Simulation summary

Task: estimate the optB86b-vdW result for the (101) titanium tritelluride surface [P2$_1$/m, no. 11].
Answer: workfunction 4.82 eV

Q: What does the study of doping limits (r2SCAN, against HSE06's band edges) give for Ga4GeSb2Te [I-42m]?
A: The E$_{CBM}$ − E$_{pin}$ for n-type doping is 0.46 eV and the VBM-referenced Fermi energy at the hole-doping limit is -0.05 eV.

Q: What does r2SCAN give for Ti$_3$SnO$_8$ [Cmmm, no. 65]?
A: The density ρ is 4.99 g/cm³, the E$_{compound}$ − E$_{competing}$ phases is 35 meV atom⁻¹ and the energy of cohesion is 6.26 eV per atom.

Q: What does RPBE give for the (211) V$_3$Zn surface [Pm-3n, no. 223] (remark: on (211), with the saddle 1.85 eV below the gas)?
A: The dissociative adsorption barrier of gas-phase N$_2$ (RPBE) is 0.00 eV.

Task: estimate the r2SCAN result for Ag$_2$MgGeS$_4$ [Pc, no. 7].
Answer: modulus of rigidity 16 GPa and elastic modulus 45 GPa

Q: What does r2SCAN give for ZnGa$_2$GeN$_4$ [Pmn2$_1$, no. 31]?
A: The formation energy per atom is -0.50 eV per atom.

Task: estimate the r2SCAN result for La2PdCu3 [Pmma].
Answer: density ρ 7.54 g/cm³, E$_{compound}$ − E$_{competing}$ phases 9 meV atom⁻¹, energy of cohesion 4.32 eV per atom and DOS(E$_F$) 0.71 per eV per atom

Q: What does r2SCAN give for SrCuTe2 [P21/c]?
A: The average volume per atom is 28.0 Å3/atom.

Task: estimate the DD-r2SCANH with spin-orbit coupling result for BaSnS$_3$ [Pnma, no. 62].
Answer: difference between the lowest direct and fundamental band gaps (E$_{dir}$ − E$_g$) in DD-r2SCANH 0.23 eV

Q: What does r2SCAN+rVV10 give for YTc2 [P63/mmc]?
A: The modulus of rigidity is 8 GPa and the elastic modulus is 24 GPa.

Q: What does an optimally tuned hybrid with spin-orbit coupling give for rock-salt LiBr [Fm-3m]?
A: The calculated energy band gap is 7.78 eV.
Experiment gives it a band gap of 7.6 eV (NaCl structure).

Q: What does r2SCAN give for the (310) spinel Y$_2$CdS$_4$ surface [Fd-3m, no. 227]?
A: The surface energy σ is 0.74 J/m^2.

Task: estimate the r2SCAN result for Sr$_3$Mn$_2$O$_6$ [I4/mmm, no. 139].
Answer: modulus of rigidity 81 GPa and elastic modulus 202 GPa

Task: estimate the the study of a defect (r2SCAN, against HSE06's band edges) result for interstitial Rh (Rh$_\text{i}$) in AgPS [Pnma, no. 62].
Answer: E$_f$(defect) at E$_F$ = (E$_V$ + E$_C$)/2 for the most favorable chemical potentials 3.42 eV and formation energy of the interstitial with the Fermi level at midgap, referenced to the pure element 0.98 eV

Task: estimate the r2SCAN (on a learned potential's structures, which DFT didn't relax again where its forces were small, with any size correction from that potential's own relaxations) result for corundum-type Mg4Ta2O9 [P-3c1].
Answer: 3D percolation barrier for vacancy-mediated O migration 1.82 eV

Task: estimate the the study of a defect in DD-RSH-CAM (on r2SCAN+rVV10's structures) result for F vacancy in Sb2F7 [P21/m].
Answer: acceptor charge transition level (CTL) of the defect above E$_V$ in DD-RSH-CAM 4.97 eV, distance of the deepest V_F defect level from a band edge, calculated with DD-RSH-CAM 2.72 eV and F vacancy's donor level below the conduction-band bottom, by DD-RSH-CAM 2.72 eV

Task: estimate the r2SCAN+rVV10 result for Cd5TeS4 [R3m].
Answer: compression modulus 57 GPa

Q: What does RPBE give for the (100) surface of C15 HfNi2 [Fd-3m]?
A: The RPBE adsorption energy of N is -1.35 eV.

Task: estimate the HSE06 result for AsSe$_2$ [C2, no. 5].
Answer: calculated direct gap E$_g$^dir 1.23 eV and bandgap calculated with spin–orbit coupling (SOC) 1.17 eV

Q: What does r2SCAN give for ZrFe6Ge4 [R-3m]?
A: The density ρ is 7.92 g/cm³, the E$_{compound}$ − E$_{competing}$ phases is 4 meV atom⁻¹, the energy of cohesion is 4.69 eV per atom and the DOS(E$_F$) is 0.35 per eV per atom.

Task: estimate the r2SCAN result for Y$_2$Ni$_5$B$_4$ [C2/m, no. 12].
Answer: average volume per atom 11.8 Å3/atom

Q: What does LDA give for YPd$_2$P$_2$ [I4/mmm, no. 139]?
A: The density ρ is 7.70 g/cm³, the E$_{compound}$ − E$_{competing}$ phases is 10 meV atom⁻¹ and the DOS(E$_F$) is 0.25 per eV per atom.

Task: estimate the DD-RSH-CAM with spin-orbit coupling result for K$_4$CdAs$_2$ [R-3m, no. 166].
Answer: calculated energy band gap 1.83 eV

Task: estimate the r2SCAN result for TiFe$_5$ [F-43m, no. 216] (elements: metals).
Answer: E$_{form}$ of the lowest-energy stoichiometric antisite pair 0.70 eV

Task: estimate the r2SCAN result for the (105) ZrTa$_2$C$_2$ surface [Immm, no. 71].
Answer: surface energy σ 2.51 J/m^2

Task: estimate the r2SCAN result for the (116) In$_2$AlP$_3$ surface [I-4m2, no. 119].
Answer: electron affinity (semilocal DFT) 3.71 eV and IE (semilocal DFT) 5.50 eV

Task: estimate the r2SCAN+rVV10 result for interstitial O in Mg4Te3S [Pmm2].
Answer: single-atom oxygen binding energy in the host 1.40 eV, partial atomic volume of a single added O atom 1.1 Å³ and change in total magnetization of the cell upon insertion of one O atom 0.00 Bohr magnetons

Task: estimate the r2SCAN+rVV10 result for Eu$_2$Y [I4/mmm, no. 139].
Answer: formation energy per atom 0.05 eV per atom

Q: What does HSE06 give for PbGa$_8$Si$_7$O$_{28}$ [P1, no. 1]?
A: The bandgap calculated with spin–orbit coupling (SOC) is 4.29 eV.

Q: What does r2SCAN+rVV10 give for the (0001) As$_2$Te$_2$S surface [R-3m, no. 166]?
A: The electron affinity (semilocal DFT) is 3.88 eV and the IE (semilocal DFT) is 4.48 eV.

Q: What does HSE06 give for Ge$_2$As$_2$O$_7$ [C2/c, no. 15]?
A: The net magnetic moment μ is 0.00 Bohr magnetons per atom.

Q: What does r2SCAN give for a neutral vacant Au site (Va$_\text{Au}$) in Ba$_3$Ca$_2$Au$_3$ [Cmcm, no. 63] (Au-rich chemical potentials)?
A: The formation enthalpy is 1.87 eV.